Simulation summary

Formula  Symmetry  Theory  ΔHf [eV atom⁻¹]
Hf4RhIn  #123  rev-vdW-DF2  -0.45